DFT results

Compound & Case & Functional & Remark & Quadrupole coupling C_Q of ¹⁷O [MHz] & Field-gradient asymmetry η \\
\hline
reduced-density amorphous InGaZnO4 (ρ = 5.24 g cm⁻³) & O atom (bonded to 2 Ga and 1 Zn; 2.78 Å from the defect) at an O vacancy (charge +2; the missing O was bonded to 2 Ga and 1 Zn; nearest metals Ga at 2.2 Å, Zn at 2.3 Å, Ga at 2.6 Å, Zn at 3.0 Å and Ga at 3.3 Å) & r²SCAN & such values missed their lab check; a learned potential made the glass; the structure isn't a minimum in HSE06; includes a lasting rearrangement of the glass & 5.80 & 0.72 \\